Simulation summary

[r2SCAN molecular dynamics] initially bare Mo(110), then modified (added H: 1.2 per nm²), recoil ejection of H from the surface, kick along the outward normal to the H atom, which has 3 H-Mo bonds to the surface and is outermost, 0.84 nm² cell at 0 K, one trajectory after a recoil of 3.258 eV: out-of-plane kinetic energy of the hydrogen atom at 2.21 fs = 2.76 eV, out-of-plane kinetic energy of the hydrogen atom at 4.76 fs = 1.78 eV, out-of-plane kinetic energy of the hydrogen atom at 7.48 fs = 0.99 eV, out-of-plane kinetic energy of the hydrogen atom at 12.16 fs = 0.43 eV, out-of-plane kinetic energy of the hydrogen atom at 18.98 fs = 0.21 eV